First-principles data

RPBE predicts that the (010) surface of Pd₁₃S₂ in P-1, No. 2 has a surface energy of 0.81 J/m².

DFT-r2SCAN predicts that the (111) surface of face-centered cubic Sn has a surface energy of 0.32 J/m². In experiments on Sn (I41/amd), the mean surface energy is 0.685 J/m² (in Sn vapour, wire stretching).

r²SCAN+rVV10 predicts that the (21-31) surface of PN₅S₃F₂ in R3m, No. 160 has a surface energy of 0.15 J/m².

DFT-r2SCAN predicts that the (101) surface of V₂FeGe in Ama2, No. 40 has a surface energy of 2.16 J/m².

r²SCAN+U+rVV10 predicts that the (01-1) surface of Ca4MgFe8O17 in P1 (remark: may be polar) has a surface energy of 1.34 J/m².

DFT-r2SCAN gives the (100) surface of ErAgPb in F-43m, No. 216 a surface energy of 1.03 J/m².

r²SCAN+rVV10 predicts that the (001) surface of Rb₂CrO₄ in Pnma, No. 62 (spin polarization neglected) has a surface energy of 0.33 J/m².

r²SCAN+rVV10 gives the (120) surface of Pt2CdSb in Pbcm a surface energy of 1.21 J/m².

DFT-r2SCAN gives the (001) surface of Ca₂₃MgTi₄O₃₂ in Cmmm, No. 65 a surface energy of 0.73 J/m².

DFT-r2SCAN gives the (103) surface of Ba₃Sn₂ in P4₃2₁2, No. 96 a surface energy of 0.53 J/m².

DFT-r2SCAN predicts that the (112) surface of Pd5PbSi in P4/mmm has a surface energy of 1.35 J/m².

DFT-PBEsol gives the (10-12) surface of Sc₅Ge₃ in P6₃/mcm, No. 193 a surface energy of 1.44 J/m².